At the PET-OMAD-S (machine-learned potential) level, Ru2InSn in P4/mmm shows a lowest optical-branch frequency at the BZ center (negative for an imaginary mode) of 110.5 cm^-1.
According to r²SCAN, Cs2NaLi3F6 in C2, No. 5 has an average electron effective mass of 0.54 m0.
According to rVV10, ThSe2Cl2 in C2/m, No. 12 has a G_Hill of 10.46 GPa, a Young's modulus E in the Hill approximation of 27.27 GPa and a Hill-averaged Poisson ratio of 0.304.
At the LDA level, W2Ru2CN in Pm, No. 6 shows a density of states N(E) averaged over approximately EF ± 0.2 eV of 0.480 states/eV per atom.
According to PET-OMat-S (machine-learned potential), zinc telluride (ZnTe) (uniaxial strain ∥ [001]: +2.4%, transverse dimensions constant) has a strain-induced change in total energy of 2.985 meV/atom and a uniaxial stress (tension positive) of 1.330 GPa.
At the r²SCAN+SOC level, HfInN2 in P4/mmm, No. 123 shows a V/N of 12 Å³ per atom.
At the GGA-PBEsol level, SiC in Cm shows a density of states N(E) averaged over approximately EF ± 0.2 eV of 0.172 states/eV per atom.
According to v2-sregTM, Ge5C3 in Cm, No. 8 has a density of states N(E) averaged over approximately EF ± 0.2 eV of 0.107 states/eV per atom.